{"formula": "8-cation-layer (11-20) free-standing slab of La2O3 in the hexagonal P-3m1 phase", "case": "2 adsorbed H2O per face per 41 Å² surface unit cell, indices based on a 3.9 × 3.9 × 6.1 Å unit cell", "xc": "r2SCAN+rVV10", "remark": "not checked against measurements", "⟨dM–O⟩ for surface μ_4-O [angstrom]": 2.49, "mean QTAIM charge of surface O with 4 nearest-neighbour cations [e]": -1.40, "average M–OH bond length for surface OH coordinated to 2 cations [angstrom]": 2.60, "average Bader charge on surface OH groups coordinated to 2 metal atoms [e]": -0.78, "average M–OH bond length for surface OH coordinated to 3 cations [angstrom]": 2.52, "average Bader charge on surface OH groups coordinated to 3 metal atoms [e]": -0.74}
{"formula": "AlCpCl2* → AlCpCl* + Cl* on the Al/Ru-terminated RuAl(110) surface", "xc": "optB88-vdW//rev-vdW-DF2", "remark": "this method puts whole depositions too far uphill; an adsorbate's ring lies on the surface, and has nearly left its metal", "reaction energy at infinite separation of the adsorbed species [eV]": 0.36}
{"formula": "clean Si(001)-2×1 at an in-plane strain of +1.5%", "case": "neutral Bi atom on Si's site, 2.44 nm² surface cell", "xc": "rev-vdW-DF2//r2SCAN+rVV10", "remark": "r2SCAN+rVV10 missed its lab check; the reference's carrier lies at the surface, so it depends on that one's depth", "E(layer 6) − E(layer 9) [eV]": -0.13}
{"formula": "Zn4SeS3", "sg": "P-43m, no. 215", "case": "Pt_Zn, chemically ordered alloy, elemental reservoirs (Δμi = 0 for all species)", "xc": "rev-vdW-DF2 with HSE06 band edges", "remark": "not checked against measurements", "formation energy ΔEf with the Fermi level at the center of the bandgap [eV]": 3.10, "favoured charge state with the Fermi energy at the middle of the band gap [e]": 0.00}
{"formula": "AlN in the sodium chloride structure with Mg occupying 6.25% of the cation positions and 2.08% of the N positions left vacant to balance the charge", "case": "no applied stress, one SQS realization with cell contents Al45Mg3N47", "xc": "HSE06 on r2SCAN+rVV10 geometries", "remark": "not checked against measurements", "VBM relative to wurtzite, aligned at the anions [eV]": 0.63, "conduction band edge position relative to the wurtzite conduction band edge, aligned at the anions [eV]": 0.05}
{"formula": "an N vacancy near the interface of pseudomorphic Al0.5Ga0.5N on GaN(0001)", "case": "6.1 Å into the GaN from interface 2, the N face, (000-1), of GaN against Al0.5Ga0.5N, at a site bonded to 4 Ga", "xc": "HSE06", "remark": "one site in one model", "total spin magnetic moment (q = 0) [Bohr magnetons]": 1, "closest Ga–Ga distance across the vacancy at charge 0 [angstrom]": 2.93, "maximum Hirshfeld spin moment on a single atom (Ga), charge state 0 [Bohr magnetons]": 0.15}
{"formula": "fluorite CaF2", "case": "H_i–F_i, charge 0, C3v symmetry, local vibrational mode: the 4th highest of 4, mostly of atoms other than the defect's H and F", "xc": "r2SCAN", "remark": "may lie within the host's longitudinal optical band", "fraction of the mode's kinetic energy on a Ca atom 2.44 Å from the defect's H atom": 0.03, "fraction of the mode's kinetic energy localized on the defect's F atom": 0.03}
{"formula": "non-crystalline ZrO2", "case": "reaction Zr-O + H2S → Zr-SH + H-O of one molecule with one Zr-O bond, after reaction at a single typical 2.04 Å bond, target Zr originally 6-fold coordinated by O, leaving O 3-fold by Zr at 106° and 142° to the bond", "xc": "r2SCAN+rVV10", "remark": "a learned potential made the glass; other bonds change too; the attacked bond doesn't fully break", "Bader atomic charge Q of the attacked zirconium centre [e]": 2.64, "q_Bader(leaving O) [e]": -1.35, "q_Bader(S of the molecule) [e]": -0.56, "partial charge (Bader) on the transferred H [e]": 0.63}